First-principles data

a free-standing (111) film of 5 cation layers cut from cubic P-43m HfO2 (with 2 H2O taken up on each face per 44 Å² cell) was studied in LDA on r²SCAN+rVV10 geometries (remark: not checked against measurements), where its ΔE$_{bulk}$ of the parent phase relative to the m-phase (P21/c) equals 127.7 meV per cation.

a free-standing (111) film of 5 cation layers cut from non-polar orthorhombic (Pbcn) ZrO2 (indexed on a 5.0 × 5.6 × 5.2 Å cell, with 2 × (O replaced by 2 F) on each face per 48 Å² cell) was studied in LDA on r²SCAN+rVV10 geometries (remark: not checked against measurements), where its ΔE$_{bulk}$ of the parent phase relative to the m-phase (P21/c) equals 198.1 meV per cation.